## Mn-Ni-Pd-Cu compound Mn4NiPd5Cu2 (No. 139)
N12 results
remark: doubtful: it includes the strain energy of another functional's geometry
formation enthalpy: -0.1 eV atom⁻¹

## TaMo3S4Se4 (No. 6), isolated sheet, 1-layer
r²SCAN+SOC results
remark: doubtful: it includes the strain energy of another functional's geometry
formation enthalpy: -0.9 eV atom⁻¹

## titanium tungsten carbide (Ti2WC2) (No. 160)
MS-PBEl results
remark: doubtful: it includes the strain energy of another functional's geometry
formation enthalpy: -0.6 eV atom⁻¹

## scandium cobalt zinc germanide (ScCo2ZnGe2) (No. 164)
MACE-MPA-0 (machine-learned potential) results
formation enthalpy: -0.4 eV atom⁻¹

## Mn8In (I4/mmm)
MACE-MPA-0 (machine-learned potential) results
formation enthalpy: 0.1 eV atom⁻¹

## KRbZrCl4Br2 (No. 82)
DFT-r2SCAN results
formation enthalpy: -2.2 eV atom⁻¹

## Cr-Ru compound CrRu3 (No. 59)
DFT-r2SCAN results
formation enthalpy: 0.1 eV atom⁻¹

## YbMgGe (Pnma)
OFR2 results
remark: doubtful: it includes the strain energy of another functional's geometry
formation enthalpy: -0.7 eV atom⁻¹